Computed values

| Formula | Space group | Method | Average volume per atom [Å³/atom] |
|---|---|---|---|
| ZrSnO4 | Cmmm, #65 | r²SCAN0 | 12.3 |
| LiTi3Rh4 | R-3m, #166 | DFT (r2SCAN) | 14.1 |